{"formula": "Sr2Ni3P4", "sg": "P-4m2, No. 115", "case": "with the lattice vectors of Ca2Ni3P4", "xc": "DFT-r2SCAN", "average DOS within approximately ±0.2 eV of the Fermi level [states/eV per atom]": 0.446}
{"formula": "KAuCdS2", "sg": "P2/c, No. 13", "xc": "MACE-MPA-0 (machine-learned potential)", "remark": "doubtful: it relaxed to a cell whose proportions differ from the given one's by over 8%", "wavenumber of the lowest-lying optical phonon at the Brillouin zone centre (negative if imaginary) [cm⁻¹]": 26.97}
{"formula": "ScAu4Sn", "sg": "P6/mmm", "xc": "PET-OMat-S (machine-learned potential)", "bulk modulus K [GPa]": 93}
{"formula": "VWNbRu", "sg": "F-43m, No. 216", "xc": "DFT-PBEsol", "remark": "doubtful", "average band velocity magnitude at E_F [10⁵ m/s]": 2.808}
{"formula": "ScSbO4", "sg": "C2/m", "xc": "DFT-PBEsol", "Voigt–Reuss–Hill shear modulus [GPa]": 51.16, "Young's modulus E in the Hill approximation [GPa]": 137.6, "Poisson's ratio (Voigt–Reuss–Hill average)": 0.345, "v_L (polycrystal) [km s⁻¹]": 6.821, "polycrystalline shear wave velocity [km s⁻¹]": 3.318}
{"formula": "ilmenite magnesium metastannate", "xc": "DFT (LDA)", "wavenumber of the lowest-lying optical phonon at the Brillouin zone centre (negative if imaginary) [cm⁻¹]": 153.7}
{"formula": "Pd2Au2Al", "sg": "I4/mmm, No. 139", "xc": "PET-OMAD-S (machine-learned potential)", "Voigt–Reuss–Hill shear modulus [GPa]": 39.48, "Young's modulus E in the Hill approximation [GPa]": 109.7, "second-order elastic constant C11 [GPa]": 199.5, "second-order elastic constant C12 [GPa]": 142.7, "second-order elastic constant C13 [GPa]": 154.9, "second-order elastic constant C33 [GPa]": 190.4}
{"formula": "Ca2PtAu", "sg": "P4/mmm, No. 123", "xc": "DFT-HSE06", "second-order elastic constant C33 [GPa]": 82.48, "second-order elastic constant C44 [GPa]": 29.46, "Poisson's ratio (Voigt–Reuss–Hill average)": 0.311, "v_L (polycrystal) [km s⁻¹]": 3.270, "polycrystalline shear wave velocity [km s⁻¹]": 1.714, "θ_D^el [K]": 201.4}